According to hybrid DFT (HSE06), SrCd2UO6 (strontium cadmium uranium oxide) (space group R3) has a computed least direct gap of 3.88 eV, a computed band gap with spin-orbit coupling of 3.59 eV and a computed least direct gap with spin-orbit coupling of 3.61 eV.
According to hybrid DFT (HSE06), MnHfF6 (space group Fm-3m) has a computed least direct gap of 6.22 eV and a computed band gap with spin-orbit coupling of 6.19 eV.
According to r2SCAN+rVV10, C12H14N2NiO4 (space group C2/c) has a computed least direct gap of 2.58 eV.
At the hybrid DFT (HSE06) level, TcO3Cl (space group P21/c) shows a computed least direct gap of 4.40 eV and a computed band gap with spin-orbit coupling of 4.35 eV.
According to hybrid DFT (HSE06), Sr11Os4O24 (space group C2/c) has a computed least direct gap of 1.32 eV.
According to hybrid DFT (HSE06), praseodymium phosphate (space group P21/c) (remark: 4f levels left out) has a computed least direct gap of 7.50 eV.
At the hybrid DFT (HSE06) level, CoSnF4 (cobalt tin fluoride) (space group C2) shows a computed least direct gap of 4.29 eV and a computed band gap with spin-orbit coupling of 4.17 eV.
According to hybrid DFT (HSE06), C9H11BrN2O3 (space group P-1) has a computed least direct gap of 4.29 eV and a computed band gap with spin-orbit coupling of 4.24 eV.